Computed values

formula  theory  density of states within about 0.2 eV of the Fermi level [states/eV per atom]  mean Fermi velocity [10⁵ m/s]
full-Heusler LiRhGa2  PBE  0.375  8.431